1. Gd2NiO4 [I4/mmm]: r²SCAN+U effective mass of conduction electrons within the a–b plane 0.61 m_0, electron m* (∥ c) 0.84 m_0
2. La$_{2}$O$_{6}$ZnZr [R$\bar{3}$, #148]: r2SCAN effective mass of conduction electrons within the a–b plane 3.5 m_0, electron m* (∥ c) 2.3 m_0
3. GaLiS$_{2}$ [Pna2$_{1}$, #33]: r2SCAN electron m* (∥ c) 0.37 m_0, m$_{e}$* along b 0.44 m_0, m$_{e}$*[100] 0.57 m_0
4. Ba$_{5}$Nb$_{2}$O$_{10}$ [Cmc2$_{1}$, #36]: r2SCAN electron m* (∥ c) 0.94 m_0, m$_{e}$*[100] 1.0 m_0, m$_{e}$* along b 2.2 m_0
5. Ba$_{2}$BiInS$_{5}$ [Cmc2$_{1}$, #36]: r²SCAN+rVV10 m$_{e}$*[100] 0.19 m_0, electron m* (∥ c) 0.39 m_0, m$_{e}$* along b 0.72 m_0
6. Bi$_{2}$Cs$_{2}$RbSc [Ibam, #72]: r²SCAN+rVV10 m$_{e}$*[100] 0.34 m_0, m$_{e}$* along b 0.40 m_0, electron m* (∥ c) 0.44 m_0
7. S$_{4}$SiZn$_{2}$ [I$\bar{4}$2m, #121]: r2SCAN effective mass of conduction electrons within the a–b plane 0.27 m_0, electron m* (∥ c) 0.84 m_0
8. C$_{10}$H$_{6}$N$_{2}$O$_{2}$ [P$\bar{1}$, #2]: r²SCAN+rVV10 CB effective mass m$_{e}$* at 22° from the a* direction 1.1 m_0, electron effective mass at 18° from the normal to the ac plane 3.8 m_0, m$_{e}$* at 17° from c 20 m_0
9. C$_{8}$H$_{14}$O$_{4}$ [P1, #1]: r²SCAN+rVV10 electron effective mass at 4° from the normal to the ac plane 5.6 m_0, m$_{e}$*[100] 6.0 m_0, m$_{e}$* at 5° from c 25 m_0
10. As$_{2}$F$_{8}$Zn [C2/c, #15]: r²SCAN+rVV10 m$_{e}$* along b 0.70 m_0, m$_{e}$* at 8° from c 1.1 m_0, CB effective mass m$_{e}$* at 8° from the a* direction 9.4 m_0
11. Ca2EuSbBr3 [P4/mmm]: r²SCAN+rVV10 effective mass of conduction electrons within the a–b plane 0.58 m_0, electron m* (∥ c) 0.29 m_0
12. Al$_{2}$Cs$_{2}$F$_{2}$O$_{3}$ [C2/m, #12]: r2SCAN m$_{e}$* along b 0.42 m_0, m$_{e}$* at 23° from c 0.43 m_0, electron effective mass along a direction 7° from [101] 0.44 m_0